Simulation summary

* HgMo$_3$Se$_6$ (#164): r²SCAN+rVV10 elastic shear modulus 28 GPa, Young's modulus E 70 GPa
* B₆Sc₂Zn (P6/mmm): PBEsol elastic shear modulus 159 GPa, Young's modulus E 374 GPa
* Hf$_2$TaAl (#63): r2SCAN elastic shear modulus 51 GPa, Young's modulus E 136 GPa
* half-Heusler YNiBi: r2SCAN elastic shear modulus 55 GPa, Young's modulus E 136 GPa
* vacancy-ordered double perovskite Cs$_2$TeCl$_6$: r²SCAN+rVV10 elastic shear modulus 9 GPa, Young's modulus E 22 GPa
* HgZnGa$_4$O$_8$ (#216): r2SCAN elastic shear modulus 61 GPa, Young's modulus E 165 GPa
* Sr$_4$PtSb$_2$ (#122): r2SCAN elastic shear modulus 18 GPa, Young's modulus E 46 GPa
* YScMg$_2$ (#166): r2SCAN elastic shear modulus 22 GPa, Young's modulus E 56 GPa
* Cs$_2$In$_2$O$_3$ (#155): r²SCAN+rVV10 elastic shear modulus 26 GPa, Young's modulus E 66 GPa
* Ca$_2$Bi$_2$Te$_2$S$_3$ (#164): r²SCAN+rVV10 elastic shear modulus 22 GPa, Young's modulus E 56 GPa
* Ti4PdB6 (P-6m2): r2SCAN elastic shear modulus 127 GPa, Young's modulus E 320 GPa
* Co2Al4O9 (P-3): r2SCAN elastic shear modulus 166 GPa, Young's modulus E 411 GPa
* Y2Ir3Al (R-3m): r2SCAN elastic shear modulus 69 GPa, Young's modulus E 182 GPa
* TiWSi4 (P4/mmm): r2SCAN elastic shear modulus 148 GPa, Young's modulus E 351 GPa
* La3YW4B16 (Pm): r2SCAN elastic shear modulus 185 GPa, Young's modulus E 428 GPa
* TlLaSe2 (R-3m): r²SCAN+rVV10 elastic shear modulus 21 GPa, Young's modulus E 55 GPa
* Ca6Ta7N14 (P63/m): r2SCAN elastic shear modulus 111 GPa, Young's modulus E 281 GPa
* Al$_6$Sb$_4$Te$_3$ (#44): r²SCAN+rVV10 elastic shear modulus 21 GPa, Young's modulus E 52 GPa
* Mo$_6$ReIr (#200): r2SCAN elastic shear modulus 124 GPa, Young's modulus E 327 GPa
* Al₂BiS₄ (P4/nnc): r2SCAN elastic shear modulus 21 GPa, Young's modulus E 50 GPa
* K7WMo7O24 (R3m): r2SCAN elastic shear modulus 128 GPa, Young's modulus E 320 GPa
* HfTi$_3$ (#194): r2SCAN elastic shear modulus 53 GPa, Young's modulus E 138 GPa
* Sr$_2$AgSc$_2$Ge$_2$VO$_{12}$ (#142): r2SCAN elastic shear modulus 57 GPa, Young's modulus E 147 GPa
* KCuS (Cmcm): r²SCAN+rVV10 elastic shear modulus 11 GPa, Young's modulus E 28 GPa